Computed values

antipolar o-HfO2 (001) film (Pbca, freestanding, 5 cation layers thick), 10.0 x 5.2 x 5.0 Å reference cell for hkl, uncovered surfaces
functional: r2SCAN+rVV10
remark: this method missed its lab check
(d_1,2 − d_bulk)/d_bulk for cation planes numbered from the surface (mean over both sides of the slab): -9.8 %
(d_2,3 − d_bulk)/d_bulk for cation planes numbered from the surface (mean over both sides of the slab): 1.9 %